Calculated properties

decomposition of surface-bound C2H4 to 2 surface-bound CH2 fragments on the Rh(100) facet
functional: optB88-vdW//rev-vdW-DF2
remark: the same calculation in rev-vdW-DF2 missed its lab check
activation barrier from the adsorbed reactant: 1.23 eV
energy of the transition state relative to the gas-phase reactant: -0.16 eV

molybdenum interstitial in amorphous TiO2, charge state +6, averaged over cells
functional: PBEsol on r2SCAN geometries
remark: not checked against measurements; a learned potential made the glass; a saddle is unconfirmed; a lower path may be missing
barrier to migrate 10 Å from its lowest site: 3.76 eV

monoclinic Ga2O3, complex formed by Ga-site Ca and a native Ga interstitial, charge +1, spin 1/2, on the Ga site with 6 O at a mean 2.00 Å, about C1 symmetry, nucleus: O with 3 Ga at 1.86 to 1.99 Å, 2.96 Å from the atom with the most spin
functional: HSE06
remark: this charge is never the stable one
net p spin on the atom (in its PAW sphere): 0.064 electrons

Si(111), with one OH on each top Si atom, ordered monolayer of the silanetriol C10H7F17O3Si (O-H* + R-Si(OH)3 → O-Si(OH)2R* + H2O, R = 1H,1H,2H,2H-perfluorodecyl)
functional: optB88-vdW on rev-vdW-DF2 geometries
remark: this kind of calculation missed its lab check; the silanes aren't cross-linked
packing density with the lowest energy per molecule (out of 2.23, 2.61 and 3.13): 3.13 molecules/nm²

the reaction Ti(CH3)Cl3* → Ti(CH2)Cl3* + H* on Al-terminated Al3Ti(110) precovered with 17.1 Al per nm², 1.4 nm² cell
functional: RPBE//rev-vdW-DF2
remark: the clean surface was searched harder than the layer; DFT didn't follow the whole path
energy of the transition state less that on the clean surface, both relative to the gas: 0.62 eV

tellurantimony (Sb2Te3), Sb-site Pt, using elemental reference phases for the atomic chemical potentials
functional: HSE06
remark: an unsure finite-size correction; a hybrid suits this metal reservoir poorly; not checked against measurements
formation energy with Fermi level at valence band top (charge +1): -0.20 eV

wet chemical oxidation of the Al-Sb bond in AlSb (cluster model Al(OH)2(H2O)-SbH2) by aqueous H2O2, 1 M etchant, +3 explicit H2O, multi-step oxidation
functional: B3LYP-D4/C-PCM
remark: this method missed its lab check; the metal has fewer neighbors than in many solids, so may react far more easily than its film; the metal may hold too few waters; ωB97M-V's barriers on metals are below measured ones
Gibbs energy rise at 25 °C (between the two points that set ωB97M-V's barrier): 30.7 kJ/mol

amorphous In-Ga-Zn oxide (In:Ga:Zn = 2:1:3), Zn atom (bonded to 4 O; 2.80 Å from the defect) at interstitial H (charge -1; as H on metal; nearest metals Zn at 1.6 Å, Zn at 1.7 Å, Zn at 2.8 Å, Zn at 2.8 Å and Ga at 3.0 Å)
functional: HSE06 on r2SCAN geometries
remark: such values missed their lab check; a learned potential made the glass; usually not the lowest form at this charge
quadrupole coupling C_Q of ⁶⁷Zn: 24.3 MHz

SiO2/Si(001) system with nitrogen incorporation, regular Si-Si bond with added NH (charge 0; 0.8 Å into the Si from the interface; nearest its centre are N at 0.0 Å, H at 1.0 Å and Si at 1.7 Å) in a stack
functional: PBEsol on HSE06 geometries
remark: atoms' shifts narrowly missed their lab check; one small model of the interface
initial-state Si 2p binding-energy shift caused by the defect (one atom 3.3 Å from the defect's centre): 0.04 eV
initial-state Si 2p binding-energy shift caused by the defect (mean over 2 atoms 3.4 Å from the defect's centre, the lower in value of 2 sorts there): -0.01 eV
initial-state Si 2p binding-energy shift caused by the defect (one atom 3.4 Å from the defect's centre, the higher in value of 2 sorts there): 0.10 eV
initial-state O 1s binding-energy shift caused by the defect (one atom 3.6 Å from the defect's centre): 0.05 eV
initial-state Si 2p binding-energy shift caused by the defect (one atom 3.9 Å from the defect's centre, the lower in value of 2 sorts there): -0.16 eV
initial-state Si 2p binding-energy shift caused by the defect (one atom 3.9 Å from the defect's centre, the higher in value of 2 sorts there): 0.02 eV

adsorbed cyclo[C(CH3)(SiCl)CHCHCHCH] → adsorbed methylcyclopentadienyl + adsorbed SiCl on HfSi(210), Si-terminated, axes b < c < a
functional: optB88-vdW//rev-vdW-DF2
remark: not checked against measurements
reaction energy (each species adsorbed separately): -0.42 eV

cubic ZnSe, Se-site N, in the q = -1 charge state
functional: HSE06
distance from N to Zn (the 4 nearest Zn): 1.98 Å
stretching force constant between N and Zn (the 4 nearest Zn): 6.9 eV/Å²

α-cristobalite SiO2(101) with a single-silanol density of 4.9 nm⁻², reaction O-InMe2* + glycol → O-InMe(OCH2CH2OH)* + CH4 (co-reactant's ligand exchange; following O-H* + InMe3 → O-InMe2* + CH4; the grafted In is bonded to one O and one OH of the surface), simulation cell of area 1.63 nm²
functional: r2SCAN+rVV10
remark: not checked against measurements; includes a rearrangement of the surface
adsorption energy before reaction (negative if bound): -1.20 eV

wurtzite GaN, complex formed by Ga-site Ca and a H interstitial, charge +1, spin 1/2, about C1 symmetry, nucleus: Ga with 4 N at 1.93 to 1.95 Å, 4.69 Å from the atom with the most spin
functional: PBEsol on HSE06 geometries
remark: the isotropic part lacks core polarization
isotropic ⁶⁹Ga hyperfine coupling a: -15.6 MHz
axial ⁶⁹Ga hyperfine coupling b (A∥ = a + 2b): 2.66 MHz

wurtzite AlN, complex formed by N-site S and Al-site Zr, lowest-energy configuration for each charge state
functional: HSE06
remark: a charge isn't stable at this strain; not checked against measurements
transition level above the valence band top at a hydrostatic volume change of +1.5% (0/-1): 5.521 eV
transition level above the valence band top at +2% biaxial strain in the (001) plane (0/-1): 5.430 eV

Al(CH3O)(CH3)* → Al(CH3)* + CH3O* on D0₂₃ ZrAl3(110) (Al-terminated)
functional: rev-vdW-DF2
Al-O distance in the transition state (breaking bond): 2.08 Å
magnitude of the transition state's imaginary frequency (rigid slab): 77 cm-1
net Bader charge on the adsorbate in the transition state: -0.71 e
zero-point correction to the forward barrier: -0.01 eV

thermal ALD of RuSi using RuH2(PF3)4 followed by Si3H8 on Ru/Si-terminated CsCl-type RuSi(110), doses: 10 Pa for 2 s then 100 Pa for 10 s, with 5 s purges
functional: a mean-field microkinetic model on rev-vdW-DF2 (worse than guessing on published processes)
remark: this model missed its lab check; growth from the precursor alone may be false; unlimited, CVD-like growth from an endless supply of gas, off the film's composition; the precursor alone deposits more if its residues can form a compound; not yet steady
net Ru growth per cycle (400 °C): 0.27 atoms/nm²
net Si growth per cycle (400 °C): 0.40 atoms/nm²